Computed values

[r²SCAN on HSE06 geometries] wurtzite AlN in P63mc, Be on Al's site next to Mg on Al's site, charge 0, spin 1, about C1 symmetry, nucleus: Al with 4 N at 1.87 to 1.90 Å, 1.88 Å from the atom with the most spin (remark: the isotropic part lacks core polarization): ²⁷Al isotropic hyperfine coupling constant = -13.9 MHz, b(²⁷Al) = (A∥ − A_iso)/2 = 0.42 MHz